{"compound": "F6 Rb2 Th1", "space_group": "P-62m", "method": "r2SCAN meta-GGA", "phonon free energy at 50 K [meV per atom]": 37, "phonon free energy at 100 K [meV per atom]": 34, "phonon free energy at 200 K [meV per atom]": 16, "phonon free energy at 298 K [meV per atom]": -11, "phonon free energy at 600 K [meV per atom]": -137, "phonon free energy at 1000 K [meV per atom]": -363}
{"compound": "P3 Rh1 Si3", "space_group": "P21", "method": "r2SCAN+SOC", "intrinsic σ/τ at 900 K [×10¹⁸ per Ω m s]": 0.0027}
{"compound": "KLi4NbO5", "space_group": "P-1", "method": "r2SCAN meta-GGA", "ΔE_f [eV atom⁻¹]": -2.42}
{"compound": "rock-salt NaCl", "space_group": "Fm-3m", "system": "electrons", "method": "HSE06+SOC", "thermopower at 600 K for a doping level of 1e+18 cm⁻³ [uV/K]": -465, "thermopower at 600 K for a doping level of 1e+19 cm⁻³ [uV/K]": -271, "thermopower at 600 K for a doping level of 1e+20 cm⁻³ [uV/K]": -104}
{"compound": "In1 Mg2 N4 P1", "space_group": "Pmn21", "system": "mobile electrons", "method": "HSE06+SOC", "maximum power factor per unit relaxation time (PF/τ) at room temperature [×10¹⁰ W/(m K² s)]": 2.3, "maximum power factor per unit relaxation time (PF/τ) at 600 K [×10¹⁰ W/(m K² s)]": 6.4, "maximum power factor per unit relaxation time (PF/τ) at 900 K [×10¹⁰ W/(m K² s)]": 12}
{"compound": "O12 Pt2 Y5", "space_group": "C2/m", "method": "r2SCAN meta-GGA", "square root of the a-axis mean-square displacement of O at 298 K [Å]": 0.076, "root mean square displacement (RMSD) of O along the crystallographic b axis at 298 K [Å]": 0.072, "rms displacement of O along c at 298 K [Å]": 0.077}
{"compound": "NaAsF6 (sodium hexafluoroarsenate(V))", "space_group": "Fm-3m", "system": "valence-band holes", "method": "HSE06+SOC", "remark": "The holes are so heavy that they may hop rather than move in bands, which the calculation assumes", "maximum power factor per unit relaxation time (PF/τ) at room temperature [×10¹⁰ W/(m K² s)]": 21, "maximum power factor per unit relaxation time (PF/τ) at 600 K [×10¹⁰ W/(m K² s)]": 19, "maximum power factor per unit relaxation time (PF/τ) at 900 K [×10¹⁰ W/(m K² s)]": 16}
{"compound": "rock-salt lanthanum mononitride", "space_group": "Fm-3m", "method": "HSE06 hybrid DFT", "electronic contribution to the dielectric constant": 9.43, "optical refractive index": 3.07, "optical birefringence": 0.000, "below-bandgap Fresnel reflectance": 0.259, "α_el [Å³ per formula unit]": 6.57}
{"compound": "Te (tellurium)", "space_group": "R-3", "system": "T/K = 300", "method": "r2SCAN+rVV10", "κ-weighted median phonon group velocity for transport along the most conductive direction [km s⁻¹]": 0.97, "median lifetime of heat-carrying phonons along the direction of highest thermal conductivity [ps]": 7.6}
{"compound": "F1 O1 P1", "space_group": "P21", "method": "r2SCAN+rVV10", "remark": "without LO-TO splitting", "highest phonon wavenumber at q = 0 (without LO–TO splitting) [1/cm]": 926}
{"compound": "AlTaS4", "space_group": "P2/m", "method": "HSE06+SOC", "intrinsic σ/τ at room temperature [×10¹⁸ per Ω m s]": 4.7e-05, "intrinsic σ/τ at 600 K [×10¹⁸ per Ω m s]": 0.036, "intrinsic σ/τ at 900 K [×10¹⁸ per Ω m s]": 0.44}
{"compound": "Al1 In1 N2", "space_group": "I-42d", "system": "mobile electrons", "method": "HSE06+SOC", "maximum power factor per unit relaxation time (PF/τ) at room temperature [×10¹⁰ W/(m K² s)]": 1.9, "maximum power factor per unit relaxation time (PF/τ) at 600 K [×10¹⁰ W/(m K² s)]": 5.3, "maximum power factor per unit relaxation time (PF/τ) at 900 K [×10¹⁰ W/(m K² s)]": 9.5}